DFT results

At the r2SCAN+rVV10 level, a Ga dangling bond (backed by two As and one O) near the interface of Al2O3 on cation-terminated In0.5Ga0.5As(001) (0.5 Å into the In0.5Ga0.5As from interface 2, the lower cation-terminated (001) face of In0.5Ga0.5As against Al2O3, total charge 0, reaction: among the atoms of Ga-H + H′2, a step that breaks In-H and H-H and forms Ga-H, In-O and H-H) (remark: one path at one site in one model; not checked against measurements) shows a FS energy vs. lone neutral passivated center and H2(g) of 0.07 eV.
At the r2SCAN level, •Si≡(Ge,O,Si) dangling bond near the interface of the HfO2/SiO2/Si0.5Ge0.5(001) stack with the Si0.5Ge0.5 strained to Si (0.4 Å into the Si0.5Ge0.5 from interface 4, the lower (001) face of Si0.5Ge0.5 against SiO2, total charge 0, reaction: Si-H + H′2 → Si-H′ + HH′) (remark: one path at one site in one model; the products have a lower arrangement; the same calculation in HSE06 missed its lab check) shows a FS energy vs. lone neutral passivated center and H2(g) of 0.50 eV.